Calculated properties

Mn6S3SeTe2 in #8 by PBEsol -> average Mn-site bond length (4 nearest neighbors) 2.522 Å
Gd2Mn2O7 in #12 by PBEsol -> average Mn-site bond length (4 nearest neighbors) 1.765 Å
Cu2MnSiSSe3 in #8 by r2SCAN -> average Mn-site bond length (4 nearest neighbors) 2.522 Å